We ran r²SCAN on NbBO$_{4}$ (I-4) and found that its mean net atomic charge of Nb from Bader analysis is 2.83 e, its mean net atomic charge of B from Bader analysis is 2.46 e and its mean net atomic charge of O from Bader analysis is -1.32 e.
We ran r²SCAN on the Hf-Cu compound Hf$_{2}$Cu (C2/m) and found that its mean net atomic charge of Hf from Bader analysis is 0.73 e and its mean net atomic charge of Cu from Bader analysis is -1.45 e.
We ran r2SCAN+rVV10 on PtPS (Pbcn) and found that its mean net atomic charge of Pt from Bader analysis is 0.02 e, its mean net atomic charge of P from Bader analysis is 0.49 e and its mean net atomic charge of S from Bader analysis is -0.51 e.
We ran r²SCAN on the Ba-Au-In compound Ba$_{2}$Au$_{3}$In$_{6}$ (P-62m) and found that its mean net atomic charge of Ba from Bader analysis is 1.32 e, its mean net atomic charge of Au from Bader analysis is -1.13 e and its mean net atomic charge of In from Bader analysis is 0.13 e.
When KGa(SeO$_{4}$)$_{2}$ (C2/m) is calculated with r²SCAN, the mean net atomic charge of K from Bader analysis is 0.91 e, the mean net atomic charge of Ga from Bader analysis is 2.12 e, the mean net atomic charge of Se from Bader analysis is 3.01 e and the mean net atomic charge of O from Bader analysis is -1.13 e.
We ran r²SCAN on the Mg-Ir-Zn compound Mg$_{8}$IrZn$_{2}$ (Imm2) and found that its mean net atomic charge of Mg from Bader analysis is 1.40 e, its mean net atomic charge of Ir from Bader analysis is -5.05 e and its mean net atomic charge of Zn from Bader analysis is -3.06 e.
When Sr$_{4}$PI$_{5}$ (C2/m) is calculated with r2SCAN+rVV10, the mean net atomic charge of Sr from Bader analysis is 1.50 e, the mean net atomic charge of P from Bader analysis is -2.06 e and the mean net atomic charge of I from Bader analysis is -0.78 e.
We ran r2SCAN+rVV10 on CsSn2Cl5 (I4/mcm) and found that its mean net atomic charge of Cs from Bader analysis is 0.87 e, its mean net atomic charge of Sn from Bader analysis is 1.32 e and its mean net atomic charge of Cl from Bader analysis is -0.70 e.
We ran r²SCAN on the Y-Sc-Cu compound Y$_{2}$ScCu (P4mm) and found that its mean net atomic charge of Y from Bader analysis is 0.58 e, its mean net atomic charge of Sc from Bader analysis is 0.83 e and its mean net atomic charge of Cu from Bader analysis is -1.91 e.
We ran r²SCAN on the barium chromium sulfide Ba$_{3}$Cr$_{2}$S$_{6}$ (R-3c) and found that its mean net atomic charge of Ba from Bader analysis is 1.48 e, its mean net atomic charge of Cr from Bader analysis is 1.40 e and its mean net atomic charge of S from Bader analysis is -1.21 e.
We ran r²SCAN on Ba2CaB6O12 (R-3c) and found that its mean net atomic charge of Ba from Bader analysis is 1.68 e, its mean net atomic charge of Ca from Bader analysis is 1.65 e, its mean net atomic charge of B from Bader analysis is 2.41 e and its mean net atomic charge of O from Bader analysis is -1.62 e.
When the Ca-Au-Zn compound Ca$_{5}$Au$_{6}$Zn (Immm) is calculated with r²SCAN, the mean net atomic charge of Ca from Bader analysis is 1.39 e, the mean net atomic charge of Au from Bader analysis is -1.23 e and the mean net atomic charge of Zn from Bader analysis is 0.42 e.
We ran r²SCAN on Y2NiRu3 (R-3m) and found that its mean net atomic charge of Y from Bader analysis is 1.59 e, its mean net atomic charge of Ni from Bader analysis is -0.57 e and its mean net atomic charge of Ru from Bader analysis is -0.87 e.
We ran r2SCAN+rVV10 on CeSeSI$_{2}$ (C2/m) and found that its mean net atomic charge of Ce from Bader analysis is 1.83 e, its mean net atomic charge of Se from Bader analysis is -0.24 e, its mean net atomic charge of S from Bader analysis is -0.56 e and its mean net atomic charge of I from Bader analysis is -0.51 e.
When the Hf-Ir-Pd-Al compound HfIrPdAl (F-43m) is calculated with r²SCAN, the mean net atomic charge of Hf from Bader analysis is 1.81 e, the mean net atomic charge of Ir from Bader analysis is -2.41 e, the mean net atomic charge of Pd from Bader analysis is -1.11 e and the mean net atomic charge of Al from Bader analysis is 1.71 e.
We ran r2SCAN+rVV10 on orthorhombic KLiCe$_{2}$Se$_{4}$ (Cmcm) and found that its mean net atomic charge of K from Bader analysis is 0.83 e, its mean net atomic charge of Li from Bader analysis is 0.87 e, its mean net atomic charge of Ce from Bader analysis is 1.80 e and its mean net atomic charge of Se from Bader analysis is -1.33 e.